Calculated properties

reaction Ru(PhEt)(chd)(g) + 5 CH3CH(CH3)OH(g) → Ru(s) + 5 CH3C(CH3)O(g) + 7 C2H4(g), PhEt: ethylbenzene, chd: 1,3-cyclohexadiene; RPBE//rev-vdW-DF2 (remark: this method missed its lab check, putting depositions too far uphill); electronic energy change of the reaction, ΔE 3.06 eV; ΔG at 200 °C with each gas at 1 bar -3.04 eV; ΔG at 300 °C with each gas at 1 bar -4.15 eV; ΔG at 400 °C with each gas at 1 bar -5.25 eV
reaction of MoCl5(g) with 5/4 Si2H6(g) to give Mo(s), 5/2 SiCl2(g) and 15/4 H2(g); rev-vdW-DF2 (remark: this method missed its lab check, putting depositions too far uphill); electronic energy change of the reaction, ΔE 0.03 eV; ΔG at 200 °C with each gas at 1 bar -2.62 eV; ΔG at 300 °C with each gas at 1 bar -3.11 eV; ΔG at 400 °C with each gas at 1 bar -3.61 eV
reaction Ni(iPr-dad)2(g) + Si2H6(g) → NiSi2(s) + 4 CH3C(CH2)NH2(g) + 2 C2H4(g) + H2(g), iPr-dad: 1,4-diisopropyl-1,4-diazabutadiene; r2SCAN+rVV10//rev-vdW-DF2 (remark: this method missed its lab check, putting depositions too far uphill); electronic energy change of the reaction, ΔE 0.37 eV; ΔG at 200 °C with each gas at 1 bar -3.70 eV; ΔG at 300 °C with each gas at 1 bar -4.54 eV; ΔG at 400 °C with each gas at 1 bar -5.37 eV
reaction Rh(cod)Cp(g) + 13/4 chd(g) → Rh(s) + 65/12 C6H6(g) + 21/4 H2(g), chd: 1,3-cyclohexadiene, cod: 1,5-cyclooctadiene; RPBE//rev-vdW-DF2 (remark: this method missed its lab check, putting depositions too far uphill); electronic energy change of the reaction, ΔE -1.53 eV; ΔG at 200 °C with each gas at 1 bar -6.48 eV; ΔG at 300 °C with each gas at 1 bar -7.28 eV; ΔG at 400 °C with each gas at 1 bar -8.10 eV
the reaction W(C6H6)2(g) + 2 SiH4(g) → WSi2(s) + 2 C6H6(g) + 4 H2(g); rev-vdW-DF2 (remark: this method missed its lab check, putting depositions too far uphill); electronic energy change of the reaction, ΔE -3.88 eV; ΔG at 200 °C with each gas at 1 bar -5.61 eV; ΔG at 300 °C with each gas at 1 bar -5.95 eV; ΔG at 400 °C with each gas at 1 bar -6.30 eV
reaction Ti(N(CH3)2)4(g) + 4 SiHCl3(g) → TiSi2(s) + 2 SiCl4(g) + 4 CH3NCH2(g) + 2 H2(g) + 4 HCl(g); optB88-vdW//rev-vdW-DF2 (remark: this method missed its lab check, putting depositions too far uphill); electronic energy change of the reaction, ΔE 8.51 eV; ΔG at 200 °C with each gas at 1 bar 3.39 eV; ΔG at 300 °C with each gas at 1 bar 2.47 eV; ΔG at 400 °C with each gas at 1 bar 1.56 eV
reaction IrCp(CO)2(g) + 5/12 O2(g) → Ir(s) + 5/6 CpH(g) + 17/6 CO(g); RPBE//rev-vdW-DF2 (remark: this method missed its lab check, putting depositions too far uphill); electronic energy change of the reaction, ΔE 0.45 eV; ΔG at 200 °C with each gas at 1 bar -1.31 eV; ΔG at 300 °C with each gas at 1 bar -1.64 eV; ΔG at 400 °C with each gas at 1 bar -1.97 eV
MoSi2(s) growth from the gas-phase reactants MoO2Br2 + 3 SiH4 with SiBr2, 4 H2 and 2 H2O as gaseous by-products; rev-vdW-DF2 (remark: this method missed its lab check, putting depositions too far uphill); electronic energy change of the reaction, ΔE -1.40 eV; ΔG at 200 °C with each gas at 1 bar -2.85 eV; ΔG at 300 °C with each gas at 1 bar -3.18 eV; ΔG at 400 °C with each gas at 1 bar -3.52 eV